DFT results

Formula	Symmetry	Case	Functional	Result
Co3NiCu	Imm2	-	DFT (PBE)	unit-cell parameter a 2.496 Å; b 3.538 Å; lattice parameter c 12.55 Å; ρ_calc 8.963 g/cm³; average nearest-neighbor distance 2.453 Å; shortest nearest-neighbor distance 2.410 Å
zinc-blende ZnTe	-	substitutional Sb on the Te site (Sb_Te), 1 in 16	DFT (PBE)	unit-cell parameter a 6.174 Å; avg. dopant–NN distance (4 neighbors) 2.604 Å; ΔV_atom/V_atom -0.223 %